{"formula": "H-terminated Si(100)-(2×1) (one H per dimer atom)", "case": "band of the Si-H stretch of SiH bonded to three Si (2 modes per cell) at the reacting site after the step Si-H* + Hf(NEtMe)4 → Si-Hf(NEtMe)3* + HNEtMe, A_cell = 1.2 nm²", "xc": "r²SCAN+rVV10", "remark": "the product may have lower forms", "min. harmonic freq. in the band [cm-1]": 2130, "harmonic frequency ω of the band's highest-frequency mode [cm-1]": 2139}